PNO2F6 [C2/m] by SevenNet-l3i5+D3(BJ) (machine-learned potential) (remark: doubtful: it relaxed to a cell whose proportions differ from the given one's by over 8%) => formation enthalpy -1.85 eV atom⁻¹
NbCo2Cu [Fm-3m] by r²SCAN => formation enthalpy 0.04 eV atom⁻¹
NaAgCaSnS4 [I-4] by GGA-PBEsol => formation enthalpy -0.89 eV atom⁻¹
Rb3SeO4H [P-43m] by r²SCAN => formation enthalpy -1.24 eV atom⁻¹